{"compound": "NiAs-type MnTe", "system": "+0.8% biaxial strain in the (0001) plane", "method": "HSE06", "largest spin moment on one atom [μB]": 4.402, "experiment": "unstrained MnTe (NiAs type, P63/mmc): ordered moment = 5 μB (for Mn)"}
{"compound": "orthorhombic CaGa3Ni2", "space_group": "Cmcm", "method": "PBE", "largest spin moment on one atom [μB]": 0.000}
{"compound": "rhombohedral Li4Mn3NiO8", "space_group": "R-3m", "method": "WC", "remark": "not the ground state", "largest spin moment on one atom [μB]": 2.030}
{"compound": "LaScMn2O6", "space_group": "P-3m1", "method": "PBE", "largest spin moment on one atom [μB]": 3.932}
{"compound": "monoclinic O4TaV", "space_group": "P2_1/c", "method": "LAK", "largest spin moment on one atom [μB]": 1.822}
{"compound": "monoclinic HfO4V", "space_group": "P2_1", "system": "spins ferromagnetic", "method": "LDA+U", "largest spin moment on one atom [μB]": 1.044}
{"compound": "orthorhombic F4FeSn", "space_group": "Cmmm", "method": "PBE", "largest spin moment on one atom [μB]": 3.374}
{"compound": "orthorhombic BaCNiPd3", "space_group": "Pnma", "method": "PBE", "largest spin moment on one atom [μB]": 0.000}
{"compound": "monoclinic Mn3SSe2", "space_group": "C2/m", "system": "+3% biaxial strain in the (010) plane", "method": "PBE", "largest spin moment on one atom [μB]": 4.138}
{"compound": "Br4CoNi", "system": "ultrathin sheet", "method": "vdW-DF-cx", "largest spin moment on one atom [μB]": 2.412}
{"compound": "orthorhombic Au2GdSn4", "space_group": "Pnma", "method": "PBE+U", "largest spin moment on one atom [μB]": 6.970}
{"compound": "hexagonal GdMn3Pb2", "space_group": "P6/mmm", "method": "PBE+U", "largest spin moment on one atom [μB]": 7.160}
{"compound": "Cd3Mn3B4O12", "space_group": "R3", "method": "PBE+U", "largest spin moment on one atom [μB]": 4.610}
{"compound": "Ag2CdFeF7", "space_group": "Imma", "method": "PBE+U", "largest spin moment on one atom [μB]": 4.420}
{"compound": "tetragonal CuLi2MoNaSe4", "space_group": "P-42m", "method": "PBEsol", "remark": "not the ground state", "largest spin moment on one atom [μB]": 1.277}
{"compound": "orthorhombic F5FePbRb", "space_group": "Imma", "method": "r²SCAN", "largest spin moment on one atom [μB]": 4.100}
{"compound": "hexagonal Fe2GeNi3O8", "space_group": "P6_3mc", "method": "r²SCAN", "largest spin moment on one atom [μB]": 3.950}
{"compound": "cubic C6Co20Nb3", "space_group": "Fm-3m", "method": "PBE", "largest spin moment on one atom [μB]": 1.000}
{"compound": "hexagonal CoF4KLi", "space_group": "P6_3", "method": "r²SCAN", "largest spin moment on one atom [μB]": 2.700}
{"compound": "tetragonal BaMgMnSn2", "space_group": "P4/nmm", "method": "PBE", "largest spin moment on one atom [μB]": 3.770}
{"compound": "orthorhombic MnS2", "space_group": "Pnnm", "method": "AM05", "largest spin moment on one atom [μB]": 1.086, "experiment": "MnS2 (pyrite, Pa-3): ordered moment = 5 μB (for Mn)"}
{"compound": "monoclinic Ba2O15SrV6", "space_group": "C2", "method": "PBE+U", "largest spin moment on one atom [μB]": 1.000}
{"compound": "cubic Ag3Ni", "space_group": "Pm-3m", "system": "on the lattice of PtAg3", "method": "PBE", "largest spin moment on one atom [μB]": 0.000, "shear modulus (Hill average) [GPa]": 22.64, "Young's modulus (Hill average) [GPa]": 61.77, "elastic constant C11 [GPa]": 87.01, "elastic constant C12 [GPa]": 70.05, "elastic constant C44 [GPa]": 42.62}
{"compound": "rhombohedral BiFe2O6Ti", "space_group": "R3", "method": "PBE+U", "remark": "not the ground state", "largest spin moment on one atom [μB]": 4.138}